Simulation summary

Compound  Symmetry  Case  Functional  Remark  Result
FeCu2Al2In2  F222  -  DFT (r2SCAN)  -  ρ 6.826 g cm⁻³; average distance from each atom to its closest neighbor 2.590 Å; average distance from Al to its 11 nearest neighbors 2.816 Å; average distance from In to its 11 nearest neighbors 2.832 Å
Ti5RhPd4  P4/mmm, tetragonal  vanadium substituting for Ti (site 1 of 3), sublattice concentration 1/20  DFT (r2SCAN)  doubtful: the cells may be in different spin or electronic states, so their differences needn't come from the stated change  density of states N(E) averaged over approximately EF ± 0.4 eV 0.907 states/eV per atom